{"compound": "amorphous SiO2 with 4.1 OH per nm²", "system": "(2,4-dimethylpentadienyl)(ethylcyclopentadienyl)ruthenium adsorbed on a full inhibitor layer of (dimethylamino)trimethylsilane (bound by SiMe3(NMe2) + H* → SiC3H9* + C2H7N; 2.8 per nm²), less one molecule per cell,, 1.45 nm² cell", "method": "r2SCAN+rVV10", "remark": "one patch of a glass that a learned potential made; the slab has a lower form", "closest approach of the molecule's Ru to any inhibitor H atom [angstrom]": 3.07, "precursor Ru height relative to the top of the undisturbed layer (highest heavy atom) [angstrom]": 1.3, "net molecular charge in the adsorbed state (Bader partitioning) [e]": 0.01}